## single H2O inserted as an intact molecule or an OH pair into an a-InGaZnO4 model cooled at 3 K/ps, at a site beside a void where it rests at charge 0 as a whole molecule, with O bonded to Zn at 2.08 Å, Fermi level at the conduction band minimum, against water vapour
DD-PBE0 results
remark: a learned potential made the glass; not checked against measurements, and a related check on crystals missed; without dispersion; one site in one model
formation energy of the defect in the 0 charge state: -0.14 eV

## alpha-quartz silica (P3_221, #154), Al incorporated on the Si sublattice (AlSi), total magnetization (μB): 1 for q = 0, 0 for q = -1
DD-r²SCAN + one-dimensional multiphonon theory with HSE06 coupling results
remark: the carrier changes its orbital on the way; from an extrapolated curve; near or past the s-wave limit, so it only shows fast capture; depends on where the coupling is taken; such values missed their lab check badly, and real capture can be far faster
direct multiphonon hole capture cross-section at room temperature, charge state -1: 1.7e-15 cm²